First-principles data

Within rev-vdW-DF2//r²SCAN+rVV10, the reaction [C5H7O2]* + Ru(dmbd)(CO)3 → [C5H7O2]Ru(dmbd)(CO)2* + CO (Ru(dmbd)(CO)3 = tricarbonyl(2,3-dimethylbutadiene)ruthenium) at a full inhibitor layer of acetylacetone (enol) (bound by Hacac → C5H7O2* + ½ H2; 3.4 per nm²) on bare TiN(100) surface (1.78 nm² surface unit cell) (remark: not checked against measurements; from a constrained structure, not a true saddle) is found to have a transition-state energy (relative to the separated reactants) of 5.19 eV.
The reaction [C2H5O]* + Ru(tmm)(CO)3 → [C2H5O]Ru(tmm)(CO)2* + CO (Ru(tmm)(CO)3 = tricarbonyl(trimethylenemethane)ruthenium) at a full inhibitor layer of ethanol (bound by EtOH → C2H5O* + ½ H2; 5.9 per nm²) on Mo(110) (clean surface) (1.54 nm² surface unit cell) was studied in rev-vdW-DF2//r²SCAN+rVV10 (remark: not checked against measurements; from a constrained structure, not a true saddle), where its transition-state energy (relative to the separated reactants) equals 2.92 eV and its activation barrier (from the adsorbed state) equals 3.27 eV.
Within optB88-vdW//r²SCAN+rVV10, the reaction Ru(tmm)(CO)3 → Ru(tmm)(CO)2* + CO* (Ru(tmm)(CO)3 = tricarbonyl(trimethylenemethane)ruthenium) at a full inhibitor layer of 2,2,6,6-tetramethyl-3,5-heptanedione (enol) (bound by Hthd → C11H19O2* + ½ H2; 1.9 per nm²), less one molecule per cell, on bare Ru(0001) (1.57 nm² cell) (remark: not checked against measurements; the inhibitors move aside, over an unknown barrier) is found to have a transition-state energy (relative to the separated reactants) of -3.44 eV, a shift of the transition-state energy by the inhibitor (inhibited less uninhibited surface, each at its best site) of -0.29 eV and a reaction energy (from the separated reactants to the adsorbed products) of -3.67 eV.
The reaction Si-C + H2 → Si-H + H-C of one molecule with one Si-C bond in a-SiC:H with 42 at.% H (modeled as Si₄₀C₄₄H₆₀) (mean from a sample of 3 typical bonds) was studied in r²SCAN on r²SCAN+rVV10 geometries (remark: barely checked against measurements; the glass is a bond-switching model; probably about 0.2 eV too low, to judge by coupled cluster on molecules), where its transition-state energy (relative to the free gas and the empty glass) equals 2.93 eV and its activation barrier (from the molecule's lowest state beside the bond) equals 2.81 eV.
The reaction C6H13S* + H2 → HexSH + H* at a full inhibitor layer of hexanethiol (bound by HexSH → C6H13S* + ½ H2; 6.1 per nm²) on Cu(111) (clean surface) (1.48 nm² surface unit cell) was studied in RPBE//r²SCAN+rVV10 (remark: r2SCAN+rVV10 missed its lab check on layers' densities and losses; a higher saddle may lie on the way), where its transition-state energy (relative to the separated reactants) equals 1.61 eV and its largest barrier from a minimum on the path itself equals 0.77 eV.
Within r²SCAN+rVV10, the reaction [C4H11O2Si]* + Ru(tmm)(CO)3 → [C4H11O2Si]Ru(tmm)(CO)2* + CO (Ru(tmm)(CO)3 = tricarbonyl(trimethylenemethane)ruthenium) at a full inhibitor layer of butyltrihydroxysilane (bound by Si(nBu)(OH)3 + H* → SiC4H11O2* + H2O; 2.8 per nm²), less one molecule per cell, on a-SiO₂ (4.1 OH/nm²) (1.45 nm² surface unit cell) (remark: not checked against measurements; from a constrained structure, not a true saddle; one patch of a glass that a learned potential made; the slab has a lower form) is found to have a transition-state energy (relative to the separated reactants) of 1.19 eV and an activation barrier (from the adsorbed state) of 1.85 eV.
Within ωB97M-V//r²SCAN+rVV10, the reaction O-H* + Ru(EtCp)2 → O-Ru(EtCp)* + EtCpH (Ru(EtCp)2 = bis(ethylcyclopentadienyl)ruthenium) at a full inhibitor layer of 3-hexyne (bound by hexyne + H* → C6H11*; 2.5 per nm²) on a-HfO₂ (6.7 OH/nm²) (1.19 nm² surface unit cell) (remark: not checked against measurements; from a constrained structure, not a true saddle; one patch of a glass that a learned potential made) is found to have a transition-state energy (relative to the separated reactants) of 1.96 eV, an activation barrier (from the adsorbed state) of 2.86 eV and a shift of the transition-state energy by the inhibitor (inhibited less uninhibited surface, each at its best site) of 1.05 eV.
Within r²SCAN+rVV10, the reaction [C2H3O2]* + MoCp2H2 → H* + [C2H3O2]MoH(C5H5)2* (MoCp2H2 = bis(cyclopentadienyl)dihydridomolybdenum) at a full inhibitor layer of acetic acid (bound by AcOH + OH* → C2H3O2* + H2O; 5.4 per nm²), less one molecule per cell, on a-Al₂O₃ (7.2 OH/nm²) (1.11 nm² surface unit cell) (remark: not checked against measurements; from a constrained structure, not a true saddle; one patch of a glass that a learned potential made; the reference layer relaxed to a lower form; the slab has a lower form) is found to have a transition-state energy (relative to the separated reactants) of 1.37 eV and an activation barrier (from the adsorbed state) of 2.16 eV.
Within rev-vdW-DF2//r²SCAN+rVV10, the reaction Ru(EtCp)2 → C14H17Ru* + H* (by C-H scission; Ru(EtCp)2 = bis(ethylcyclopentadienyl)ruthenium) at a full inhibitor layer of aniline (bound by aniline + OH* → C6H6N* + H2O; 4.2 per nm²) on Cu2O(100) with 5.6 bridging OH per nm² (a model of copper's native oxide) (1.43 nm² cell) (remark: not checked against measurements; a surface atom is drawn up, over an unknown barrier; from a constrained structure, not a true saddle) is found to have a transition-state energy (relative to the separated reactants) of 2.88 eV, an activation barrier (from the adsorbed state) of 3.49 eV and a shift of the transition-state energy by the inhibitor (inhibited less uninhibited surface, each at its best site) of 2.17 eV.
The reaction Mo(CO)6 → MoC6O6(NH2)* (in which the surface's Si-N bond parts, with what it took from the surface in brackets) at a full inhibitor layer of methanesulfonic acid (bound by MeSO3H + NH2* → CH3SO3* + NH3; 3.4 per nm²), less one molecule per cell, on a-Si₃N₄ with an areal density of 4.3 per nm² for NH₂ and 4.3 per nm² for NH (1.16 nm² surface unit cell) was studied in HSE06-D3(BJ)//r²SCAN+rVV10 (remark: not checked against measurements; its edge-sharing tetrahedra may be unusually reactive; one patch of a glass that a learned potential made; the slab has a lower form), where its transition-state energy (relative to the separated reactants) equals 1.29 eV, its activation barrier (from the adsorbed state) equals 2.06 eV, its shift of the transition-state energy by the inhibitor (inhibited less uninhibited surface, each at its best site) equals 0.41 eV and its reaction energy (from the separated reactants to the adsorbed products) equals 0.16 eV.
The reaction Hf(NMe2)4 → C8H23HfN4* + H* (by C-H scission; Hf(NMe2)4 = tetrakis(dimethylamido)hafnium) at a full inhibitor layer of butanoic acid (bound by nPrCOOH → C4H7O* + O* + ½ H2; 4.0 per nm²), less one molecule per cell, on W(110) (clean surface) (1.48 nm² surface unit cell) was studied in rev-vdW-DF2//r²SCAN+rVV10 (remark: not checked against measurements), where its transition-state energy (relative to the separated reactants) equals -0.62 eV, its activation barrier (from the adsorbed state) equals 0.47 eV, its shift of the transition-state energy by the inhibitor (inhibited less uninhibited surface, each at its best site) equals 2.42 eV and its reaction energy (from the separated reactants to the adsorbed products) equals -1.19 eV.